Simulation summary

ordered Zn0.25Cd0.25Hg0.5S0.75Se0.25 (space group Pm) | DFT-r2SCAN (remark: doubtful) | harmonic mean of the directional hole effective masses: 0.184 m_0
ordered CuCNTe0.25Se0.25S0.5 (space group Cm) | DFT-r2SCAN | harmonic mean of the directional hole effective masses: 0.545 m_0 | mixing energy relative to Cu2C2N2SeS and Cu2C2N2TeS in the Pm structure: 1.640 meV atom⁻¹
Ag1 Cs2 I6 La1 (space group P-3m1) | PBEsol+D3 | harmonic mean of the directional hole effective masses: 1.026 m_0
Ba2 Bi1 Nb1 O6 (space group C2/m) | DFT-r2SCAN (remark: doubtful) | harmonic mean of the directional hole effective masses: 0.390 m_0
ordered Sn2Mg0.5Zn0.5O3 (space group Pm) | DFT-r2SCAN | harmonic mean of the directional hole effective masses: 0.584 m_0 | 50th-percentile optical transition energy: 4.208 eV | mixing energy relative to Sn2ZnO3 and Sn2MgO3 in the Pmn21 structure: 0.819 meV atom⁻¹
Ca1 Cl1 O1 (space group C2/m), 2D sheet, 2 layers | rVV10 | harmonic mean of the directional hole effective masses: 1.726 m_0
CdIn2SnAs2P2 (space group Fmm2) | DFT-r2SCAN | harmonic mean of the directional hole effective masses: 0.116 m_0 | shear modulus (VRH average): 30.18 GPa | aggregate Young's modulus Y (VRH): 77.80 GPa | mixing energy relative to CdIn2SnAs4 and CdIn2SnP4 in the I-42m structure: 5.192 meV atom⁻¹ | Poisson's ratio (Voigt–Reuss–Hill average): 0.289 | polycrystalline longitudinal sound velocity: 4.434 km s⁻¹
ordered In2Si0.5Ge0.5S5 (space group P1) | DFT-PBEsol | harmonic mean of the directional hole effective masses: 0.706 m_0 | mixing energy relative to In2GeS5 and In2SiS5 in the P1 structure: 0.065 meV atom⁻¹
CaAlAsO (space group P63mc) | DFT-HSE06 | harmonic mean of the directional hole effective masses: 0.324 m_0
ordered Y2Te0.5S0.5Se2 (space group Cm) | DFT (LDA) | harmonic mean of the directional hole effective masses: 0.469 m_0 | mixing energy relative to Y2SSe2 and Y2TeSe2 in the C2/m structure: -2.780 meV atom⁻¹
ordered MoS1.5Te0.5 (space group C2/m), 2D sheet, 2 layers | rVV10 | harmonic mean of the directional hole effective masses: 2.325 m_0
As4 Ga2 Mg1 Sn1 (space group I-42m) | DFT-PBEsol | harmonic mean of the directional hole effective masses: 0.073 m_0 | shear modulus (VRH average): 28.86 GPa | aggregate Young's modulus Y (VRH): 74.63 GPa | elastic constant C11: 84.23 GPa | elastic constant C12: 47.28 GPa | elastic constant C13: 46.96 GPa